Simulation summary

Compound  Symmetry  System  Functional  Remark  Result
Bi<sub>2</sub>FeAlO<sub>6</sub> (bismuth iron aluminum oxide)  P4/mmm  -  DFT-r2SCAN  -  net magnetization 0.50 μB per atom
Hf<sub>3</sub>ZrNi<sub>4</sub>Ga<sub>2</sub>Sb<sub>2</sub>  C2  uniaxially strained by +1.2% along [001]  DFT-PBEsol  -  average volume per atom 17.5 Å³ per atom
NaTe (sodium telluride)  P6<sub>3</sub>/mmc  0.5 GPa  HSE12  doubtful: the cell's symmetry or starting geometry may have kept it from a lower structure  calculated electronic band gap 0.00 eV
kyanite (Al<sub>2</sub>SiO<sub>5</sub>)  -  +2% (001) biaxial strain, out-of-plane dimension fixed  DFT-r2SCAN  doubtful: a label or description may not fit the structure that was computed  shortest Al–neighbor distance in the first coordination shell 1.818 angstrom; longest center-to-vertex distance in the Al coordination polyhedron 2.026 angstrom